Calculations on Si(111)-(2×2) with adatoms and rest atoms and 2.0 HBr nm⁻² adsorbed on the initially clean surface (1.53 nm² cell) with r2SCAN+rVV10 (remark: a rebuilt layer, which a real surface needn't reach; this method missed its lab check on level shifts) yield a valence band maximum of the slab's upper half relative to vacuum of -5.41 eV and a LUMO level of the upper half of the slab relative to vacuum of -4.20 eV. With r2SCAN+rVV10, we obtain for initially adsorbate-free p(2×2) buckled-dimer Si0.5Ge0.5(100), bearing 6.5 adsorbed O atoms per nm² (1.23 nm² cell) (remark: a rebuilt layer, which a real surface needn't reach; one random arrangement of the alloy; this method missed its lab check on level shifts) a valence band maximum of the slab's upper half relative to vacuum of -4.62 eV and a LUMO level of the upper half of the slab relative to vacuum of -3.94 eV. With HSE06//r2SCAN+rVV10, we obtain for OH/H-terminated GaN(10-10) (OH on every top Ga, H on every top N) with 2.0 HCl nm⁻² adsorbed (0.99 nm² cell) a valence band maximum of the slab's upper half relative to vacuum of -7.50 eV and a LUMO level of the upper half of the slab relative to vacuum of -3.65 eV. With r2SCAN+rVV10, we obtain for initially bare rutile GeO2(110), after replacing 0.9 O per nm² by 2 Cl each (1.07 nm² cell) (remark: sensitive to the slab's thickness) a valence band maximum of the slab's upper half relative to vacuum of -8.01 eV and a LUMO level of the upper half of the slab relative to vacuum of -5.94 eV.